First-principles data

At the PBE+D3(BJ) level, AlCl3 in C2/m (-2% biaxial strain in the (001) plane) shows a lowest zone-center optical phonon frequency (negative if imaginary) of 118.9 1/cm and an average high-frequency dielectric constant of 3.170.